DFT results

gas-phase dissociative electron attachment e⁻ + CH2=C=CH2 → CH2C≡CH⁻ + H, parent molecule: allene | ωB97M-V//ωB97X-D3(BJ) (remark: not checked against measurements) | 0 K thermochemical limit for the reaction 2.95 eV
gas-phase dissociative ionization e⁻ + AlCl2(NHtBu) → AlCl(NHtBu) + Cl⁺ + 2 e⁻ | r²SCAN-D4//ωB97X-D3(BJ) (remark: not checked against measurements) | 0 K thermochemical limit for the reaction 17.99 eV
the gas-phase ion-pair formation e⁻ + HfF(NH2) → HfF⁺ + NH2⁻ + e⁻ | PBE0-D3(BJ)//ωB97X-D3(BJ) (remark: not checked against measurements; the spin-orbit correction may lower a closed shell slightly too much) | 0 K thermochemical limit for the reaction 10.90 eV
dipolar dissociation (DD) channel e⁻ + CF2ClI → F⁻ + [CFClI]⁺ + e⁻ (gas phase) | ωB97M-V//ωB97X-D3(BJ) (remark: not checked against measurements) | 0 K thermochemical limit for the reaction 9.36 eV
the gas-phase dissociative ionization e⁻ + GeHF2Cl → GeHFCl⁺ + F + 2 e⁻ | ωB97M-V//ωB97X-D3(BJ) (remark: not checked against measurements) | 0 K thermochemical limit for the reaction 13.83 eV
dipolar dissociation (DD) channel e⁻ + MoCl3 → Cl⁻ + [MoCl2]⁺ + e⁻ (gas phase) | PBE0-D3(BJ)//ωB97X-D3(BJ) (remark: not checked against measurements) | 0 K thermochemical limit for the reaction 9.07 eV
gas-phase dissociative ionization e⁻ + AlMe(NEtMe) → Al(NEtMe)⁺ + CH3 + 2 e⁻ | PBE0-D3(BJ)//ωB97X-D3(BJ) (remark: not checked against measurements) | 0 K thermochemical limit for the reaction 9.33 eV
gas-phase dissociative electron attachment e⁻ + Et2S2 → CH3CH2SS + C2H5⁻, parent molecule: diethyl disulfide | ωB97M-V//ωB97X-D3(BJ) (remark: not checked against measurements) | 0 K thermochemical limit for the reaction 2.72 eV
the gas-phase dissociative electron attachment e⁻ + MoO2Br2 → MoO2Br⁻ + Br | ωB97M-V//ωB97X-D3(BJ) (remark: not checked against measurements; unsure, as CCSD(T) disagrees; a ground state's spin is unsure) | 0 K thermochemical limit for the reaction 0.74 eV
dipolar dissociation (DD) channel e⁻ + HfCl4 → Cl⁻ + [HfCl3]⁺ + e⁻ (gas phase) | ωB97M-V//ωB97X-D3(BJ) (remark: not checked against measurements) | 0 K thermochemical limit for the reaction 9.42 eV
the gas-phase ion-pair formation e⁻ + SnS → Sn⁺ + S⁻ + e⁻ | r²SCAN-D4//ωB97X-D3(BJ) (remark: not checked against measurements) | 0 K thermochemical limit for the reaction 10.04 eV
gas-phase electron–TaCl5(C2H4) collision process yielding the TaCl4(C2H4)⁺ fragment ion, a neutral Cl atom and 2 free electrons | ωB97M-V//ωB97X-D3(BJ) (remark: not checked against measurements) | 0 K thermochemical limit for the reaction 10.61 eV